vacancy-ordered double perovskite PtCs2I6
functional: r2SCAN+rVV10
energy to give off solid I: 0.38 eV per I atom
mass that the first step gives off as I: 41.5 %

RuY6I10 (P-1)
functional: r2SCAN+rVV10
energy to give off solid I: 2.10 eV per I atom
mass that the first step gives off as I: 5.7 %

GaLa3I4 (Immm)
functional: rev-vdW-DF2
remark: the crystal is unstable
energy to give off solid I: 1.34 eV per I atom

PtTl2I6 (P4/mnc)
functional: r2SCAN+rVV10
energy to give off solid I: 0.29 eV per I atom
mass that the first step gives off as I: 37.2 %

Cs5SeI3 (P4/mmm)
functional: r2SCAN+rVV10
remark: the crystal is unstable
energy to give off solid I: 3.39 eV per I atom

AcTeI (P2_1/c)
functional: r2SCAN+D4
remark: the crystal is unstable
energy to give off solid I: 1.98 eV per I atom